First-principles data

[r²SCAN+U] bismuth nickel manganese oxide [R3, No. 146]: saturation magnetisation μ_0M_s = 0.49 T [lab value: Bi2NiMnO6 (C2): saturation moment per atom = 0.4 μB (bulk)]
[r²SCAN+rVV10] TlHgAlCl4 [C2/m]: number of 3p electrons per chlorine atom in filled states = 5.5, DOS-weighted average of E − E_VBM over occupied Cl 3p states = -2.81 eV
[r²SCAN] CHf2InSc [P4/mmm, No. 123]: ε2^inter(0.5 eV) = 0.41, ε2^inter(0.75 eV) = 1.8, ε2^inter(1 eV) = 5.1, ε2^inter(1.25 eV) = 9.5, ε2^inter(1.5 eV) = 10, ε2^inter(2 eV) = 14
[r²SCAN] LaNi3Zn9 [C2/m]: NN Ni–Ni separation = 2.47 angstrom, Ni–Zn nearest-neighbor distance = 2.47 angstrom, La–Zn nearest-neighbor distance = 3.07 angstrom